Simulation summary

crystal & theory & remark & reaction energy (each species adsorbed separately) [eV] \\
\hline
decomposition of chemisorbed or physisorbed CCNH to surface-bound CCN and H on Ni/Si-terminated NiSi(111) & RPBE//rev-vdW-DF2 & not checked against measurements & -0.14 \\